DFT (PBEsol) gives MgVCl6 (space group R-3) (keeping the MgCrCl6 lattice) a ⟨dNN⟩ of 2.315 Å and an average of the 6 shortest interatomic distances from the V site of 2.291 Å. r2SCAN meta-GGA gives ordered InP0.2Sb0.8 (space group R3m) ((0001) in-plane biaxial strain of +3%, no out-of-plane cell relaxation) a ⟨dNN⟩ of 2.801 Å, a shortest In nearest-neighbour distance of 2.586 Å and a d_max from In to its first coordination shell of 2.877 Å. r2SCAN meta-GGA predicts that In3P2Bi (space group I-4m2) (on the lattice of In3P2Sb) has a ⟨dNN⟩ of 2.613 Å and an average of the 4 shortest interatomic distances from the Bi site of 2.818 Å. r2SCAN meta-GGA predicts that Nb3B4 (space group Immm) ((100) in-plane biaxial strain of -2.4%, no out-of-plane cell relaxation) has a ⟨dNN⟩ of 2.036 Å, a shortest Nb nearest-neighbour distance of 2.320 Å and a d_max from Nb to its first coordination shell of 2.499 Å. r2SCAN meta-GGA predicts that Sc5Nb2O12 (space group C2/m) (on the lattice of La5Nb2O12) has a ⟨dNN⟩ of 2.005 Å and an average distance from the Sc site to its first coordination shell of 2.325 Å. r2SCAN meta-GGA gives Ag2CdGeS4 (space group I-42m) (keeping the Ag2CdSnS4 lattice) a ⟨dNN⟩ of 2.396 Å and an average of the 4 shortest interatomic distances from the Ge site of 2.265 Å. DFT (PBEsol) gives HfV2PtS8 (space group C2/m) (keeping the HfSn2PtS8 lattice) a ⟨dNN⟩ of 2.425 Å and an average of the 6 shortest interatomic distances from the V site of 2.425 Å. r2SCAN meta-GGA predicts that Sn2Cd3Se2Te3 (space group R3m) (keeping the Sn2Ge3Se2Te3 lattice) has a ⟨dNN⟩ of 2.983 Å and an average distance from the Cd site to its first coordination shell of 2.990 Å. r2SCAN meta-GGA gives In4Al2PSb5 (space group P3m1) ((0001) in-plane biaxial strain of +3%, no out-of-plane cell relaxation) a ⟨dNN⟩ of 2.748 Å, a shortest In nearest-neighbour distance of 2.595 Å and a d_max from In to its first coordination shell of 2.877 Å. r2SCAN meta-GGA predicts that RuRh2Pt (space group I-4m2) (ε = +1.5% along [001], all other strain components zero) has a ⟨dNN⟩ of 2.698 Å, a shortest Rh nearest-neighbour distance of 2.698 Å and a d_max from Rh to its first coordination shell of 2.731 Å. DFT (PBEsol) gives V4In3 (space group P6/mmm) (remark: not the ground state; doubtful: the pseudopotential, basis or grid may have caused an error) a ⟨dNN⟩ of 2.482 Å. r2SCAN meta-GGA gives Cu5Sn (space group R32) (keeping the Cu5Ge lattice) a ⟨dNN⟩ of 2.530 Å and an average of the 12 shortest interatomic distances from the Sn site of 2.577 Å. r2SCAN meta-GGA predicts that ordered SnS0.5Se0.5 (space group R-3m) (keeping the Pb2SSe lattice) has a ⟨dNN⟩ of 3.019 Å and an average of the 6 shortest interatomic distances from the Sn site of 3.038 Å. r2SCAN meta-GGA predicts that WRu3Cu2 (space group P4/mmm) (on the lattice of WPt3Cu2) has a ⟨dNN⟩ of 2.663 Å and an average of the 12 shortest interatomic distances from the Ru site of 2.713 Å. r2SCAN meta-GGA predicts that TiIrRhCd (space group I-4m2) (keeping the TiIrRhIn lattice) has a ⟨dNN⟩ of 2.741 Å and an average of the 12 shortest interatomic distances from the Cd site of 2.822 Å. DFT (PBEsol) gives FeSb2 (space group I4/mcm) (keeping the FeBi2 lattice) a ⟨dNN⟩ of 2.892 Å and an average of the 15 shortest interatomic distances from the Sb site of 3.362 Å.